Computed values

1. Si (001) 2x1 (clean surface), reaction SbH3(g) → SbH2* + H* (dissociative adsorption) at facing atoms of two dimer rows (bare Si and bare Si), 2.36 nm² cell: r2SCAN+rVV10 (remark: a state with two lone dangling bonds may have a lower, spin-polarized form) length of the new antimony–silicon bond in the reaction product 2.60 Å, length of the new hydrogen–silicon bond in the reaction product 1.49 Å